Computed values

AgInSn (F-43m, cubic), fixed CuInSn cell
functional: MS-PBEl
average DOS within approximately ±0.2 eV of the Fermi level: 0.310 states/eV per atom
⟨v_F⟩: 12.23 10⁵ m/s

Ta2MoSi5C8 (R3m, rhombohedral)
functional: r²SCAN
average DOS within approximately ±0.4 eV of the Fermi level: 0.310 states/eV per atom

Ti2Zn3Al3 (Pmmm, orthorhombic)
functional: MACE-MPA-0 (machine-learned potential)
Voigt–Reuss–Hill shear modulus: 77.34 GPa
E_Hill: 190.6 GPa
Poisson's ratio (Hill): 0.232
longitudinal sound velocity v_l (polycrystalline): 6.571 km s⁻¹
shear sound speed (polycrystalline): 3.880 km s⁻¹
elastic-constant Debye temperature T_D: 518.2 K

Ga6PAs2Sb3 (P1)
functional: GGA-PBEsol
remark: doubtful: it relaxed to a cell whose proportions differ from the given one's by over 8%
E_f: -0.2 eV per atom

Sb4SSe3Te2 (R3m), -2% biaxial strain in the (0001) plane
functional: HSE06+D3
strain perpendicular to the (0001) plane: 2.047 %

Fe6SiGe (P4/mmm), spins alternating (100) planes
functional: r²SCAN
magnetic moment: 0.1 μB per atom

ScHfCoZn (P4mm, tetragonal), AFM, alternating (110) planes
functional: r²SCAN
remark: doubtful
highest spin magnetic moment among all atomic sites: 1.155 μB

LiCr11O17 (R3m, rhombohedral)
functional: PBE+U
magnetic moment: 1.1 μB per atom

CoCu3Al6 (P3m1)
functional: GGA-PBEsol
E_f: -0.3 eV per atom

Ir3Co4 (R3m), -2% uniaxial strain along [1-100]
functional: HSEsol
average DOS within approximately ±0.2 eV of the Fermi level: 0.391 states/eV per atom
electron spin polarization in an energy window around E_F: -3.65 %
highest spin magnetic moment among all atomic sites: 2.201 μB

L12 CrPd3 (Pm-3m)
functional: PBEsol+DMFT
largest long-lived d-shell local moment in the paramagnetic state: 4.287 μB
max. instantaneous d moment: 4.383 μB

CdTiTeO6 (P-31c)
functional: GGA-PBEsol
volume per atom: 12 Å³/atom